DFT results

* Si–N bond cleavage by aqueous OH⁻ in the silicon nitride cluster model Si(OH)3-NHSiH3, 1 further explicit water, etchant at 1 mol/L, associative path: r²SCAN-D4/SMD//B3LYP-D4 (remark: this method missed its lab check; the change with temperature is unreliable; with so few waters the barrier may be far off; ωB97M-V's Si-N barriers are far below those from measured etch rates) log10 of the Eyring rate per bond in s⁻¹ (80 °C, 1 mol/L of etchant) 5.1
* W–N bond-breaking step in wet etching of surface-oxidized tungsten nitride by aqueous H2O2 (WO2(OH)-NHWO2OH cluster, no O–O scission), 3 further explicit waters, etchant at 1 mol/L, a path on which the metal first binds the new group: LC-ωPBE-D3(BJ)/SMD//B3LYP-D4 (remark: this method missed its lab check; the change with temperature is unreliable; the metal has fewer neighbors than in many solids, so may react far more easily than its film; the metal may hold too few waters; ωB97M-V's barriers on metals are below measured ones; forms with a further bridge, which can be much lower, were left out) log10 of the Eyring rate per bond in s⁻¹ (80 °C, 1 mol/L of etchant) 7.6
* wet-etch step in which aqueous OH⁻ with N(CH3)4⁺ cleaves the Ge-Ge bond of Ge(OH)3-GeH3 (cluster model of Ge), 3 further explicit waters, etchant at 1 mol/L, its parts already together, associative path: LC-ωPBE-D3(BJ)/SMD//B3LYP-D4 (remark: this method missed its lab check; the change with temperature is unreliable; ωB97M-V's barriers for Ge and SiGe are far above those from measured etch rates) log10 of the Eyring rate per bond in s⁻¹ (80 °C, 1 mol/L of preassociated etchant) -0.4
* aqueous cleavage of the Ti-N bond of Ti(OH)3-NHTi(OH)3 (a cluster model of the oxidised surface of a nitride of Ti) by water (helped by NH3), 3 further explicit waters, etchant at 1 mol/L, hydrolysis: LC-ωPBE-D3(BJ)/SMD//B3LYP-D4 (remark: this method missed its lab check; the change with temperature is unreliable; the metal has fewer neighbors than in many solids, so may react far more easily than its film; the metal may hold too few waters; ωB97M-V's barriers on metals are below measured ones; forms with a further bridge, which can be much lower, were left out) log10 of the Eyring rate per bond in s⁻¹ (80 °C, 1 mol/L of etchant) 9.5
* HF2⁻-induced splitting of Ti(OH)3-OTi(OH)3 (TiO2 model cluster) at its Ti–O bond under aqueous conditions, 4 further explicit waters, etchant at 1 mol/L, a path on which the metal first binds the new group: LC-ωPBE-D3(BJ)/SMD//B3LYP-D4 (remark: this method missed its lab check; the change with temperature is unreliable; the metal has fewer neighbors than in many solids, so may react far more easily than its film; the metal may hold too few waters; ωB97M-V's barriers on metals are below measured ones; forms with a further bridge, which can be much lower, were left out) log10 of the Eyring rate per bond in s⁻¹ (80 °C, 1 mol/L of etchant) 7.4
* Zr-O bond-breaking step in the wet etch of Zr(OH)3-OSi(OH)3 (cluster model of Zr silicate) by aqueous H2O2 (O-O bond retained), 3 further explicit waters, etchant at 1 mol/L, a path on which the metal first binds the new group: PBE0-D3(BJ)/SMD//B3LYP-D4 (remark: this method missed its lab check; the change with temperature is unreliable; the metal has fewer neighbors than in many solids, so may react far more easily than its film; the metal may hold too few waters; ωB97M-V's barriers on metals are below measured ones; forms with a further bridge, which can be much lower, were left out) log10 of the Eyring rate per bond in s⁻¹ (80 °C, 1 mol/L of etchant) 5.7
* F⁻-mediated splitting of Ti(OH)3-OTi(OH)3 (TiO2 model cluster) at its Ti–O bond under aqueous conditions, 2 further explicit waters, etchant at 1 mol/L, a path on which the metal first binds the new group: ωB97M-V/C-PCM//B3LYP-D4 (remark: this method missed its lab check; the change with temperature is unreliable; the metal has fewer neighbors than in many solids, so may react far more easily than its film; the metal may hold too few waters; ωB97M-V's barriers on metals are below measured ones; forms with a further bridge, which can be much lower, were left out) log10 of the Eyring rate per bond in s⁻¹ (80 °C, 1 mol/L of etchant) 7.4
* rupture of the Ti–N bond of Ti(OH)3-NHTi(OH)3 (a molecular model of the oxidised surface of titanium nitride) by the H2PO4⁻ anion in water, 3 further explicit waters, etchant at 1 mol/L, a path on which the metal first binds the new group: ωB97M-V/SMD//B3LYP-D4 (remark: this method missed its lab check; a lower path may exist; another path, with a much lower barrier, may be taken instead; the metal has fewer neighbors than in many solids, so may react far more easily than its film; the metal may hold too few waters; ωB97M-V's barriers on metals are below measured ones; forms with a further bridge, which can be much lower, were left out) log10 of the Eyring rate per bond in s⁻¹ (25 °C, 1 mol/L of etchant) 6.4